| Compound | Symmetry | Case | Method | Remark | Result | observed |
|---|---|---|---|---|---|---|
| Cu2Ta4O11 | P2/c | - | r2SCAN+U | - | incompressibility 192 GPa | - |
| BaC₆F | No. 194 | - | r2SCAN | - | shear modulus G 81 GPa; Young's modulus E 204 GPa | - |
| Ac2O2S | P-3m1 | - | r2SCAN | - | shear modulus G 48 GPa; Young's modulus E 122 GPa | - |
| TlInSe₂ | No. 227 | (100) facet | r2SCAN | - | surface energy 0.20 J/m^2 | - |
| AgAuIn₂S₄ | No. 121 | (103) facet | r2SCAN+rVV10 | perhaps lowered by a distortion | surface energy 0.39 J/m^2 | - |
| Ni₃InGa₂ | No. 191 | spin-orbit: if heavy | r2SCAN | - | ρ(300 K) for 8 nm × 8 nm wire (r2SCAN, SOC-corrected where applicable) 7.6 uOhm cm | - |
| inverse spinel MgGa2O4 | Imma | - | r2SCAN | - | net magnetic moment μ 0.00 Bohr magnetons per atom | - |
| Pt3Si4 | Pnma | - | r2SCAN | - | atomic volume 15.8 A^3/atom | - |
| Co₃AlO₆ | No. 148 | - | r2SCAN | - | shear modulus G 164 GPa; Young's modulus E 411 GPa | - |
| Be2AlVO6 | C2 | - | G0W0 from r2SCAN | - | smallest direct bandgap in single-shot GW (G₀W₀) with spin–orbit effects 3.39 eV; calculated G₀W₀+SOC gap difference E_g(direct) − E_g(fundamental) 0.00 eV | - |
| NdZrCrB6 | Pbam | (311) surface | r2SCAN | - | surface energy 2.53 J/m^2 | - |
| NiCoMn₂O₆ | No. 146 | - | r2SCAN+U | - | E_f -1.67 eV/atom | - |
| LiInTe₂ | No. 115 | - | r2SCAN+rVV10 | - | ε_s 9.4 | LiInTe2 (tetragonal, I-42d): static permittivity 7.9 |
| TiNb₂B | No. 59 | spin-orbit: if heavy | isotropic Eliashberg theory in r2SCAN | - | isotropic Migdal–Eliashberg critical temperature 9.8 K | - |
| Zn2P2O7 | P1 | - | HSE06 | - | E_f -2.10 eV/atom | Zn2P2O7 (C2/c): formation enthalpy -600 kcal/mol, or -2.365 eV/atom (single crystal, 298.15 K) |
| magnesiochromite (MgCr₂O₄) | - | temperature: 600 | Boltzmann equation in PET-OMat, on a structure that the potential relaxed and DFT didn't | without scattering by spins | MLIP-based phonon thermal conductivity in the b direction at 600 K from Boltzmann transport theory 21.46 W/m·K; phonon thermal conductivity along the c axis at 600 K from the BTE with an ML potential 21.46 W/m·K | - |
| Hf₄Co₄SnSb₃ | No. 215 | - | r2SCAN | - | calculated energy gap 0.00 eV | - |
| W₂IrB₆ | No. 63 | - | r2SCAN | - | incompressibility 322 GPa | - |
| Co₆Ni₉Ga | No. 166 | (0001) facet | r2SCAN | - | WF 4.94 eV | - |
| arsenopyrite-type FeAsSe | - | - | r2SCAN+rVV10 | - | E_f -0.24 eV/atom | - |
| Na₄Ni₂Si₂₃ | No. 131 | - | HSE06 | - | calculated energy gap 0.00 eV | - |
| CuNbO3F | P-1 | - | r2SCAN+U | - | shear modulus G 45 GPa; Young's modulus E 117 GPa | - |
| LiIr₂SnSi₂ | No. 194 | - | r2SCAN | - | shear modulus G 73 GPa; Young's modulus E 190 GPa | - |
| Co2Ni2ZnSi5 | P-3m1 | spin-orbit: if heavy | r2SCAN with the coupling to phonons | - | linear specific heat coefficient γ_el (r2SCAN, incl. any SOC correction) 6.65 mJ/(mol K²) | - |